Calculations on a complex of a missing O atom and N substituting for O in ferroelectric orthorhombic hafnium oxide (charge 0, spin 1/2, on the O site with 3 Hf at a mean 2.10 Å and the O site with 4 Hf at a mean 2.18 Å, about C1 symmetry, nucleus: O with 3 Hf at 2.04 to 2.13 Å, 3.23 Å from the atom with the most spin) with HSE (remark: the electron may be partly the host's own) yield a net p spin on the atom (in its PAW sphere) of 0.017 electrons.
With HSE, we obtain for interstitial N in wurtzite GaN (P63mc) (charge +1, spin 1, about Cs symmetry, nucleus: N with 1 N at 1.26 Å and 2 Ga at 1.96 Å, part of the defect and with the most spin, mean of 2 alike) a net p spin on the atom (in its PAW sphere) of 0.542 electrons.
Calculations on B on Si's site next to C on O's site in α-quartz SiO2 (P3221) (charge -1, spin 1, about C1 symmetry, nucleus: O with 1 B at 1.47 Å and 1 Si at 1.58 Å, 2.48 Å from the atom with the most spin) with HSE yield a net p spin on the atom (in its PAW sphere) of 0.036 electrons.
With HSE, we obtain for Fe on Si's site in Si2N2O (Cmc21) (charge 0, spin 2, about C1 symmetry, nucleus: N with 2 Si at 1.70 Å and 1 Fe at 1.88 Å, 1.88 Å from the atom with the most spin) a net p spin on the atom (in its PAW sphere) of 0.110 electrons.
Calculations on Sb substituting for N in beta-silicon nitride (P63/m, #176) (charge -1, spin 1/2, on the N site with 3 Si at a mean 1.74 Å, about Cs symmetry, nucleus: N with 3 Si at 1.68 to 1.83 Å, 1.83 Å from the atom with the most spin, mean of 2 alike) with HSE (remark: this charge is never the stable one) yield a net p spin on the atom (in its PAW sphere) of 0.046 electrons.
Calculations on N on O's site next to a vacancy of O in monoclinic ZrO2 (P21/c) (charge 0, spin 1/2, on the O site with 4 Zr at a mean 2.21 Å and the O site with 3 Zr at a mean 2.09 Å, about C1 symmetry, nucleus: O with 3 Zr at 2.06 to 2.15 Å, 3.61 Å from the atom with the most spin) with HSE yield a net p spin on the atom (in its PAW sphere) of 0.012 electrons.
With HSE, we obtain for In substituting for Al in alpha-alumina (charge +1, spin 1/2, about C1 symmetry, nucleus: O with 4 Al at 1.89 to 2.10 Å, 2.39 Å from the atom with the most spin) a net p spin on the atom (in its PAW sphere) of 0.302 electrons.
Calculations on a missing O atom in hafnium silicate (HfSiO4) (I41/amd, #141) (charge -1, spin 1/2, about Cs symmetry, nucleus: O with 1 Si at 1.59 Å and 2 Hf at 2.02 to 2.76 Å, 2.76 Å from the atom with the most spin) with HSE (remark: this charge is never the stable one) yield a net p spin on the atom (in its PAW sphere) of 0.007 electrons.